Simulation summary

Crystal & Symmetry & System & Method & Remark & Surface energy [J/m2] \\
\hline
MgBeSiO4 & Cmcm & (010) surface & r2SCAN & - & 0.84 \\
Cs3AlBi2 & C2/m & (10-1) surface & r2SCAN+rVV10 & - & 0.24 \\
SiTeS(110) surface & I2$_{1}$2$_{1}$2$_{1}$ & - & r2SCAN+rVV10 & - & 0.58 \\
W2Si3As3S4 & P-6 & (10-13) surface & r2SCAN+D4 & may be polar & 0.94 \\
nitrogen(III) fluoride (NF$_{3}$) & R3c & (0001) surface & r2SCAN+rVV10 & - & 0.08 \\
ordered Zr$_{0.25}$Ti$_{0.75}$(40$\bar{4}$1) surface & P6/mmm & - & r2SCAN & - & 1.87 \\
Pb$_{2}$Te$_{7}$O$_{16}$(100) surface & C2 & - & r2SCAN & - & 0.27 \\
β-MnTe$_{2}$O$_{5}$(111) surface & - & - & r2SCAN+U & - & 0.41 \\
TaWAs2 & P-6m2 & (11-20) surface & r2SCAN+rVV10 & - & 1.72 \\
titanium rhenium silicide Ti$_{2}$ReSi & Ama2 & (100) surface & PBEsol & - & 2.41 \\
gamma-bismuth pyrostannate(411) surface & - & - & r2SCAN & - & 1.40 \\
ordered LuInTe$_{1.5}$Se$_{0.5}$(0001) surface & R3m & - & r2SCAN & - & 0.13 \\
RuAsSe(100) surface & P2$_{1}$/c & - & r2SCAN+rVV10 & - & 1.27 \\
ordered Hf$_{0.5}$Zr$_{0.5}$Os(100) surface & Fm$\bar{3}$m & - & r2SCAN & - & 2.82 \\
CsAsTe & P-421c & (114) surface & r2SCAN+rVV10 & - & 0.23 \\
In$_{6}$Cu$_{3}$TlGeSe$_{13}$(11$\bar{2}$0) surface & R3 & - & r2SCAN+rVV10 & may be polar & 0.53 \\